Relaxed structures from a DFT study of F on C's site at the C core of the 90° Shockley partial in SiC (F-43m)

They can include metastable forms and reference structures, such as a clean host or a free molecule. Learned potentials proposed many of the starting structures, and made any amorphous part.

The defect in the dipole's cell (C287FSi288, charge -1), relaxed in r2SCAN:
576
Lattice="15.0888 -15.1411 0.0158 16.9147 15.1411 -0.0209 0 0 12.3218" pbc="T T T"
C 15.709 -12.927 0.019
Si 17.457 -12.287 0.018
C 12.054 -10.414 0.019
C 17.392 -10.4 0.012
Si 13.835 -9.779 0.016
C 8.44 -7.892 0.019
C 13.821 -7.883 0.011
Si 15.605 -7.254 0.009
Si 10.237 -7.246 0.007
C 15.639 -5.365 0.009
Si 6.599 -4.7 0.013
Si 12.086 -4.717 0.005
Si 17.426 -4.732 0.004
C 27.819 -2.879 0.027
C 6.523 -2.807 0.01
C 12.189 -2.825 0.004
C 17.526 -2.848 0.009
Si 24.408 -2.495 0.003
Si 2.873 -2.197 0.016
Si 14.029 -2.198 0.005
C 2.619 -0.309 0.04
C 14.285 -0.315 0.007
C 19.548 -0.332 0.03
C 29.328 -0.327 0.023
Si 0.812 0.321 0.015
Si 16.089 0.32 -0.001
Si 6.051 0.36 0.021
C 16.274 2.21 0.001
C 21.664 2.151 0.006
C 27.262 2.179 0.026
Si 23.523 2.686 0.042
Si 18.08 2.836 0
Si 29.041 2.828 0.008
Si 12.822 2.899 -0.001
C 23.554 4.639 0.019
C 18.151 4.731 0.001
C 12.865 4.766 0.001
Si 19.95 5.348 0.004
Si 25.348 5.314 0.008
Si 14.628 5.381 -0.001
C 19.965 7.25 0.002
C 14.633 7.26 -0.001
Si 11.1 7.859 0.006
Si 16.398 7.89 -0.003
Si 21.755 7.878 0.004
C 11.073 9.726 0.02
C 16.36 9.777 -0.006
C 21.73 9.783 -0.003
Si 12.814 10.384 0.005
Si 18.125 10.409 -0.006
C 18.029 12.298 -0.009
Si 14.453 12.926 0.002
Si 27.484 0.282 0.056
Si 10.91 0.502 0.14
Si 8.811 0.506 1.169
C 20.03 -10.368 1.533
C 16.49 -7.883 1.549
C 21.773 -7.883 1.534
Si 23.544 -7.291 1.542
Si 18.26 -7.249 1.545
C 18.288 -5.369 1.545
C 23.532 -5.442 1.543
C 7.548 -5.302 1.55
Si 20.064 -4.753 1.542
Si 9.364 -4.664 1.511
Si 14.768 -4.728 1.55
C 20.153 -2.87 1.54
C 9.406 -2.734 1.452
Si 21.935 -2.282 1.547
Si 11.334 -2.152 1.53
Si 16.687 -2.201 1.547
C 22.286 -0.404 1.508
Si 18.714 0.313 1.536
Si 30.192 0.317 1.538
C 3.262 2.228 1.54
C 13.643 2.22 1.541
C 18.945 2.205 1.546
C 8.447 2.32 1.468
Si 15.422 2.85 1.542
Si 20.785 2.804 1.541
Si 4.982 2.904 1.521
Si 10.198 2.949 1.524
C 15.492 4.738 1.539
C 20.842 4.71 1.547
C 26.249 4.671 1.549
C 10.218 4.798 1.534
Si 6.696 5.402 1.507
Si 11.988 5.385 1.538
Si 17.273 5.368 1.539
C 11.986 7.249 1.541
C 22.668 7.239 1.544
C 17.289 7.26 1.537
Si 13.746 7.881 1.537
Si 19.07 7.889 1.539
C 13.711 9.758 1.536
C 19.04 9.786 1.536
Si 15.461 10.401 1.534
Si 20.82 10.427 1.536
C 15.371 12.285 1.528
Si 17.11 12.932 1.53
C 16.903 14.823 1.531
C 13.06 -12.928 1.561
Si 14.818 -12.293 1.56
C 14.741 -10.402 1.555
Si 11.136 -9.8 1.56
Si 16.507 -9.77 1.552
C 11.13 -7.884 1.552
Si 12.929 -7.252 1.552
Si 7.543 -7.238 1.56
C 12.962 -5.351 1.552
Si 25.271 -4.804 1.578
C 25.205 -2.897 1.608
C 3.825 -2.816 1.559
C 14.87 -2.837 1.554
Si 26.925 -2.228 1.57
Si 5.609 -2.146 1.572
C 26.615 -0.39 1.575
C 5.339 -0.258 1.618
C 11.749 -0.3 1.591
C 16.896 -0.315 1.555
Si 3.483 0.342 1.57
Si 13.494 0.328 1.562
C 24.426 2.065 1.622
Si 26.299 2.736 1.568
Si 22.655 5.307 1.556
Si 24.097 0.22 2.015
C 9.087 -0.277 2.896
Si 8.597 -2.105 3.025
Si 21.389 0.253 3.021
Si 27.52 0.29 3.028
Si 7.577 2.948 3.017
C 7.579 4.803 3.042
C 15.721 -12.925 3.1
Si 17.467 -12.285 3.1
C 12.062 -10.408 3.098
C 17.397 -10.401 3.092
Si 13.841 -9.774 3.095
Si 19.151 -9.759 3.084
C 8.441 -7.884 3.099
C 13.826 -7.881 3.091
C 19.131 -7.887 3.084
Si 15.61 -7.251 3.089
Si 20.895 -7.272 3.078
Si 10.236 -7.23 3.089
C 15.645 -5.363 3.087
C 20.902 -5.417 3.082
C 10.254 -5.302 3.075
Si 22.668 -4.846 3.086
Si 12.078 -4.703 3.091
Si 17.432 -4.731 3.084
Si 6.65 -4.641 3.096
C 22.676 -3.023 3.088
C 27.842 -2.89 3.08
C 12.158 -2.805 3.101
C 17.536 -2.845 3.083
C 6.644 -2.671 3.096
Si 2.869 -2.199 3.094
Si 14.017 -2.189 3.096
Si 19.332 -2.221 3.076
C 2.633 -0.308 3.096
C 14.277 -0.306 3.122
C 19.567 -0.335 3.061
C 29.36 -0.324 3.062
Si 0.834 0.323 3.083
Si 10.859 0.347 3.094
Si 16.081 0.327 3.1
C 21.669 2.149 3.094
C 11.011 2.238 3.06
C 16.274 2.217 3.084
C 27.279 2.188 3.088
C 5.822 2.351 3.073
Si 18.078 2.846 3.08
Si 29.053 2.836 3.079
Si 12.787 2.855 3.075
C 12.844 4.736 3.075
C 18.153 4.74 3.081
C 23.555 4.666 3.113
Si 25.357 5.328 3.09
Si 9.342 5.403 3.07
Si 14.617 5.365 3.077
Si 19.953 5.359 3.082
C 14.627 7.247 3.075
C 9.337 7.257 3.073
C 19.974 7.265 3.079
Si 11.102 7.863 3.077
Si 16.395 7.884 3.076
Si 21.77 7.899 3.08
C 11.081 9.729 3.082
C 16.36 9.771 3.073
C 21.761 9.825 3.075
Si 12.826 10.378 3.074
Si 18.124 10.407 3.074
C 18.029 12.296 3.069
Si 14.47 12.926 3.061
Si 24.348 -2.336 3.236
Si 6.013 0.501 3.221
Si 23.544 2.737 3.167
C 23.855 -0.515 3.788
Si 8.104 0.51 4.255
C 22.319 -0.499 4.434
C 13.057 -12.931 4.641
Si 14.819 -12.295 4.641
C 14.741 -10.404 4.636
C 20.03 -10.363 4.633
Si 11.155 -9.775 4.637
Si 16.508 -9.77 4.633
C 11.142 -7.868 4.628
C 16.49 -7.884 4.629
C 21.778 -7.879 4.619
Si 18.26 -7.251 4.624
Si 23.547 -7.281 4.632
Si 7.542 -7.233 4.638
Si 12.937 -7.244 4.63
C 18.287 -5.373 4.625
C 23.548 -5.429 4.634
C 7.547 -5.302 4.636
C 12.971 -5.349 4.626
Si 20.062 -4.762 4.622
Si 9.361 -4.664 4.627
Si 14.775 -4.726 4.627
C 20.137 -2.89 4.621
C 3.808 -2.834 4.629
C 14.883 -2.838 4.627
C 9.398 -2.735 4.623
Si 21.91 -2.328 4.614
Si 26.981 -2.262 4.617
Si 16.7 -2.2 4.623
Si 5.574 -2.147 4.634
C 26.81 -0.371 4.551
C 16.937 -0.315 4.622
Si 18.749 0.315 4.605
Si 30.201 0.315 4.604
C 3.255 2.229 4.631
C 13.629 2.224 4.622
C 18.946 2.207 4.617
C 8.436 2.321 4.552
Si 20.777 2.814 4.618
Si 26.359 2.818 4.642
Si 4.979 2.91 4.625
Si 10.192 2.903 4.598
Si 15.417 2.851 4.62
C 15.488 4.739 4.62
C 20.839 4.718 4.622
C 26.286 4.721 4.627
C 10.214 4.769 4.605
Si 22.648 5.334 4.637
Si 6.699 5.402 4.594
Si 11.982 5.373 4.614
Si 17.271 5.368 4.62
C 11.985 7.239 4.612
C 17.286 7.258 4.619
C 22.664 7.255 4.624
Si 13.746 7.872 4.614
Si 19.067 7.886 4.62
C 13.716 9.745 4.608
C 19.035 9.78 4.615
Si 15.462 10.398 4.611
Si 20.814 10.418 4.615
C 15.377 12.285 4.603
Si 17.117 12.932 4.609
C 16.922 14.825 4.607
Si 25.305 -4.824 4.651
C 25.297 -2.976 4.676
Si 11.29 -2.153 4.655
C 5.165 -0.284 4.689
C 11.564 -0.268 4.699
Si 3.421 0.334 4.657
Si 13.424 0.342 4.653
C 24.58 2.143 4.714
Si 25.066 0.257 4.922
C 7.824 -0.285 5.966
C 27.863 -2.922 6.149
Si 8.317 -2.139 6.098
C 19.623 -0.335 6.106
C 29.394 -0.338 6.145
Si 21.501 0.263 6.072
Si 27.602 0.26 6.091
C 21.688 2.163 6.131
Si 7.586 2.934 6.105
C 7.577 4.79 6.128
Si 9.342 5.387 6.145
Si 12.831 10.354 6.148
Si 14.481 12.908 6.145
C 15.715 -12.926 6.186
Si 17.461 -12.284 6.182
C 12.059 -10.411 6.178
C 17.397 -10.396 6.174
Si 13.839 -9.776 6.177
Si 19.149 -9.74 6.166
C 8.442 -7.879 6.18
C 13.824 -7.88 6.172
C 19.137 -7.867 6.165
Si 15.609 -7.251 6.17
Si 10.24 -7.239 6.169
Si 20.907 -7.25 6.16
C 15.644 -5.361 6.169
C 20.929 -5.379 6.163
C 10.27 -5.327 6.155
Si 22.703 -4.78 6.175
Si 6.598 -4.697 6.176
Si 12.088 -4.714 6.166
Si 17.433 -4.729 6.166
C 22.764 -2.901 6.171
C 6.522 -2.805 6.172
C 12.191 -2.822 6.164
C 17.537 -2.842 6.163
Si 2.875 -2.198 6.18
Si 14.031 -2.195 6.166
Si 19.34 -2.215 6.157
C 2.624 -0.31 6.208
C 14.287 -0.312 6.165
Si 0.823 0.322 6.187
Si 16.091 0.325 6.155
Si 6.05 0.36 6.185
C 16.274 2.215 6.16
C 27.281 2.16 6.172
C 5.873 2.255 6.15
C 11.068 2.347 6.154
Si 18.08 2.841 6.158
Si 23.546 2.764 6.194
Si 29.051 2.831 6.167
Si 12.821 2.901 6.16
C 18.151 4.734 6.161
C 23.549 4.689 6.172
C 12.863 4.768 6.159
Si 19.95 5.35 6.164
Si 25.353 5.333 6.166
Si 14.626 5.382 6.16
C 9.339 7.24 6.151
C 14.632 7.26 6.159
C 19.965 7.251 6.162
Si 11.107 7.842 6.156
Si 16.397 7.89 6.159
Si 21.755 7.882 6.165
C 11.093 9.691 6.162
C 16.36 9.776 6.156
C 21.73 9.786 6.159
Si 18.125 10.409 6.157
C 18.031 12.297 6.155
Si 24.544 -2.329 6.266
Si 10.909 0.502 6.303
C 25.109 -0.515 6.627
Si 8.811 0.505 7.332
C 26.623 -0.507 7.445
C 9.407 -2.733 7.614
C 8.446 2.319 7.63
C 13.054 -12.937 7.724
Si 14.814 -12.297 7.724
C 14.738 -10.406 7.717
C 20.03 -10.367 7.695
Si 11.13 -9.807 7.718
Si 16.506 -9.77 7.714
C 11.129 -7.887 7.712
C 16.491 -7.883 7.71
C 21.773 -7.882 7.697
Si 12.928 -7.254 7.713
Si 23.541 -7.29 7.706
Si 7.543 -7.234 7.722
Si 18.262 -7.245 7.706
C 12.963 -5.352 7.711
C 18.293 -5.365 7.705
C 23.539 -5.445 7.711
C 7.548 -5.299 7.712
Si 25.301 -4.871 7.729
Si 9.365 -4.662 7.673
Si 14.769 -4.728 7.709
Si 20.071 -4.74 7.704
C 20.158 -2.861 7.697
C 3.823 -2.816 7.724
C 14.873 -2.836 7.71
Si 26.969 -2.336 7.686
Si 11.336 -2.151 7.691
Si 16.694 -2.201 7.703
Si 21.942 -2.245 7.707
Si 5.608 -2.147 7.736
C 22.177 -0.364 7.651
C 16.925 -0.316 7.689
Si 3.482 0.342 7.738
Si 13.498 0.329 7.722
Si 18.76 0.307 7.672
Si 30.172 0.309 7.702
C 3.261 2.228 7.704
C 13.644 2.222 7.702
C 18.957 2.199 7.69
Si 26.264 2.719 7.705
Si 20.796 2.793 7.699
Si 4.982 2.904 7.684
Si 10.198 2.946 7.686
Si 15.425 2.851 7.704
C 15.492 4.74 7.702
C 20.845 4.706 7.701
C 26.245 4.665 7.699
C 10.218 4.794 7.696
Si 22.653 5.321 7.719
Si 6.695 5.404 7.669
Si 11.988 5.38 7.699
Si 17.274 5.367 7.702
C 11.988 7.239 7.702
C 22.667 7.248 7.708
C 17.287 7.26 7.701
Si 13.744 7.877 7.701
Si 19.069 7.888 7.702
C 13.71 9.754 7.701
C 19.038 9.785 7.7
Si 15.459 10.398 7.698
Si 20.819 10.426 7.7
C 15.369 12.282 7.694
Si 17.107 12.931 7.696
C 16.89 14.822 7.699
C 25.298 -3.064 7.764
C 5.338 -0.259 7.783
C 11.753 -0.299 7.753
Si 23.979 0.227 7.842
C 24.382 2.117 7.756
C 9.089 -0.278 9.058
Si 19.149 -9.757 9.245
C 19.132 -7.884 9.245
Si 15.604 -7.257 9.249
Si 20.897 -7.262 9.239
Si 10.233 -7.235 9.248
C 15.64 -5.367 9.247
C 20.907 -5.402 9.243
C 10.254 -5.305 9.235
Si 22.671 -4.802 9.243
Si 17.428 -4.732 9.244
C 22.705 -2.963 9.242
C 17.528 -2.848 9.24
Si 19.326 -2.215 9.24
Si 8.598 -2.105 9.186
C 19.541 -0.334 9.212
C 29.266 -0.336 9.202
Si 27.352 0.231 9.151
C 27.227 2.146 9.23
C 11.012 2.237 9.222
C 16.283 2.211 9.241
C 5.822 2.35 9.234
Si 18.09 2.833 9.24
Si 29.021 2.804 9.233
Si 7.577 2.947 9.178
Si 12.788 2.855 9.237
C 12.844 4.737 9.24
C 18.158 4.732 9.24
C 7.578 4.8 9.203
Si 19.958 5.35 9.244
Si 25.349 5.317 9.245
Si 9.341 5.398 9.23
Si 14.616 5.366 9.242
C 9.336 7.248 9.234
C 14.624 7.25 9.243
C 19.975 7.26 9.241
Si 11.106 7.84 9.246
Si 16.393 7.885 9.241
Si 21.771 7.896 9.246
C 16.354 9.773 9.24
C 21.761 9.823 9.239
Si 12.818 10.368 9.245
Si 18.12 10.406 9.239
C 18.021 12.295 9.236
Si 14.454 12.923 9.226
C 15.714 -12.927 9.264
Si 17.463 -12.287 9.262
C 12.044 -10.431 9.256
C 17.395 -10.402 9.253
Si 13.829 -9.788 9.255
C 8.44 -7.89 9.259
C 13.819 -7.891 9.251
Si 12.078 -4.705 9.251
Si 6.65 -4.642 9.258
C 27.833 -2.892 9.261
C 12.16 -2.806 9.26
C 6.644 -2.672 9.258
Si 24.445 -2.35 9.27
Si 2.863 -2.2 9.259
Si 14.022 -2.191 9.254
C 24.49 -0.585 9.296
C 2.62 -0.308 9.261
C 14.291 -0.307 9.276
Si 21.389 0.247 9.265
Si 0.815 0.321 9.253
Si 10.862 0.347 9.255
Si 16.105 0.321 9.252
C 21.659 2.158 9.258
Si 23.514 2.734 9.296
C 23.547 4.667 9.276
C 11.091 9.686 9.255
Si 6.014 0.5 9.383
Si 8.105 0.51 10.416
Si 24.969 0.247 10.676
C 8.437 2.32 10.713
C 13.03 -12.94 10.799
Si 14.801 -12.305 10.8
C 14.731 -10.413 10.796
C 20.028 -10.365 10.794
Si 11.144 -9.792 10.797
Si 16.5 -9.776 10.793
C 11.135 -7.88 10.788
C 16.483 -7.891 10.79
C 21.773 -7.883 10.778
Si 12.931 -7.252 10.79
Si 18.253 -7.255 10.784
Si 23.541 -7.285 10.784
Si 7.542 -7.242 10.8
C 12.966 -5.355 10.786
C 18.276 -5.381 10.785
C 23.536 -5.435 10.787
C 7.547 -5.307 10.797
Si 20.047 -4.757 10.779
Si 25.297 -4.846 10.799
Si 9.361 -4.667 10.787
Si 14.771 -4.731 10.787
C 25.274 -2.999 10.819
C 20.118 -2.901 10.78
C 3.807 -2.835 10.79
C 14.879 -2.843 10.788
C 9.399 -2.737 10.784
Si 26.948 -2.253 10.802
Si 11.292 -2.155 10.815
Si 16.697 -2.204 10.785
Si 21.883 -2.247 10.764
Si 5.573 -2.148 10.794
C 22.019 -0.463 10.774
C 26.746 -0.365 10.829
C 5.164 -0.285 10.849
C 16.934 -0.321 10.789
Si 3.419 0.333 10.816
Si 13.433 0.34 10.811
Si 18.754 0.301 10.784
Si 30.118 0.306 10.77
C 24.537 2.083 10.849
C 3.254 2.228 10.79
C 13.633 2.222 10.782
C 18.949 2.197 10.785
Si 15.423 2.846 10.78
Si 20.779 2.8 10.791
Si 26.334 2.787 10.802
Si 4.977 2.909 10.785
Si 10.193 2.902 10.76
C 15.491 4.736 10.78
C 20.839 4.711 10.789
C 26.27 4.695 10.786
C 10.214 4.768 10.767
Si 22.649 5.317 10.803
Si 6.696 5.4 10.753
Si 11.982 5.373 10.782
Si 17.275 5.362 10.78
C 11.983 7.239 10.789
C 22.665 7.244 10.79
C 17.287 7.255 10.779
Si 13.741 7.878 10.784
Si 19.068 7.883 10.781
C 13.704 9.757 10.787
C 19.035 9.778 10.776
Si 15.454 10.405 10.779
Si 20.813 10.417 10.777
C 15.357 12.293 10.776
Si 17.099 12.934 10.775
C 16.874 14.825 10.768
C 11.569 -0.269 10.858
C 7.825 -0.285 12.125
F 24.44 -0.751 12.174
Si 19.144 -9.746 12.326
C 19.128 -7.877 12.325
Si 20.894 -7.265 12.319
C 20.902 -5.404 12.321
C 10.268 -5.332 12.315
Si 22.662 -4.824 12.321
C 22.685 -2.967 12.316
Si 19.325 -2.213 12.32
Si 8.317 -2.14 12.258
Si 21.429 0.242 12.275
C 5.874 2.255 12.31
C 11.069 2.347 12.315
Si 7.587 2.935 12.265
C 7.577 4.79 12.288
Si 9.342 5.39 12.305
C 9.336 7.245 12.309
